{"compound": "monoclinic IGZO (InGaZnO4)", "space_group": "P2/m", "system": "vacancy–nitrogen defect pair (V_{Zn}–N_{O}), Ga and Zn ordered in rows, charge -2, spin 1/2, on the O site with 2 Ga and 2 Zn at a mean 2.03 Å, about Cs symmetry, nucleus: O with 1 Ga at 2.06 Å and 3 In at 2.18 to 2.20 Å, 2.79 Å from the atom with the most spin, mean of 2 alike", "method": "HSE06", "integrated p spin density inside the atomic PAW sphere [electrons]": 0.018}
{"compound": "alpha-quartz silicon dioxide", "system": "carbon–arsenic defect pair (C_{Si}–As_{Si}), charge 0, spin 1/2, about C1 symmetry, nucleus: O with 1 Si at 1.62 Å and 1 As at 1.81 Å, 1.81 Å from the atom with the most spin", "method": "HSE06", "remark": "this charge is never the stable one", "integrated p spin density inside the atomic PAW sphere [electrons]": 0.171}
{"compound": "aluminum nitride (AlN)", "system": "carbon interstitial defect, charge +3, spin 1/2, about C3v symmetry, nucleus: N with 1 C at 1.47 Å and 3 Al at 1.94 to 2.01 Å, 1.47 Å from the atom with the most spin, mean of 3 alike", "method": "HSE06", "remark": "this charge is never the stable one; a lower, rearranged state exists", "integrated p spin density inside the atomic PAW sphere [electrons]": 0.048}
{"compound": "m-hafnium dioxide", "system": "vacancy–aluminum defect pair (V_{O}–Al_{Hf}), charge 0, spin 1/2, on the O site with 3 Hf at a mean 2.08 Å, about C1 symmetry, nucleus: O with 1 Al at 1.91 Å and 2 Hf at 2.03 to 2.05 Å, 3.69 Å from the atom with the most spin", "method": "HSE06", "integrated p spin density inside the atomic PAW sphere [electrons]": 0.012}
{"compound": "β-silicon nitride", "system": "gallium atom occupying a silicon lattice site, charge 0, spin 1/2, about Cs symmetry, nucleus: N with 2 Si at 1.77 Å and 1 Ga at 1.95 Å, with the most spin", "method": "HSE06", "integrated p spin density inside the atomic PAW sphere [electrons]": 0.476}
{"compound": "θ-aluminium oxide", "space_group": "C2/m", "system": "vacancy on the aluminum sublattice, charge +2, spin 3/2, on the Al site with 4 O at a mean 1.77 Å, about C1 symmetry, nucleus: O with 3 Al at 1.79 to 1.93 Å, 4.73 Å from the atom with the most spin", "method": "HSE06", "remark": "a lower, rearranged state exists; the state is in doubt; the ground state is unsure", "integrated p spin density inside the atomic PAW sphere [electrons]": 0.387}
{"compound": "sinoite (disilicon dinitride oxide)", "system": "vacancy–aluminum defect pair (V_{N}–Al_{Si}), charge +1, spin 1/2, about C1 symmetry, nucleus: N with 3 Si at 1.69 to 1.75 Å, 3.23 Å from the atom with the most spin", "method": "HSE06", "remark": "this charge is never the stable one; not fully relaxed", "integrated p spin density inside the atomic PAW sphere [electrons]": 0.060}
{"compound": "tetragonal zirconium orthosilicate (ZrSiO4)", "space_group": "I41/amd", "system": "vacancy on the silicon sublattice, charge -3, spin 1/2, about Cs symmetry, nucleus: O with 2 Zr at 1.91 to 1.98 Å, 2.62 Å from the atom with the most spin", "method": "HSE06", "remark": "this charge is never the stable one", "integrated p spin density inside the atomic PAW sphere [electrons]": 0.013}
{"compound": "monoclinic zirconium oxide", "space_group": "P21/c", "system": "vacancy–carbon defect pair (V_{O}–C_{O}), charge -1, spin 1/2, on the O site with 4 Zr at a mean 2.21 Å and the O site with 3 Zr at a mean 2.09 Å, about C1 symmetry, nucleus: O with 3 Zr at 2.05 to 2.16 Å, 3.6 Å from the atom with the most spin", "method": "HSE06", "integrated p spin density inside the atomic PAW sphere [electrons]": 0.010}
{"compound": "beta-Ga2O3", "space_group": "C2/m", "system": "interstitial N, charge +1, spin 1, about Cs symmetry, nucleus: O with 3 Ga at 1.84 to 1.92 Å, 2.69 Å from the atom with the most spin, mean of 2 alike", "method": "HSE06", "integrated p spin density inside the atomic PAW sphere [electrons]": 0.022}
{"compound": "wurtzite ZnO", "space_group": "P63mc", "system": "Cu on Zn's site next to a vacancy of Zn, charge 0, spin 3/2, about C1 symmetry, nucleus: O with 1 Cu at 1.90 Å and 3 Zn at 2.01 to 2.02 Å, 1.9 Å from the atom with the most spin, mean of 2 alike", "method": "HSE06", "remark": "sensitive to the k-mesh", "integrated p spin density inside the atomic PAW sphere [electrons]": 0.184}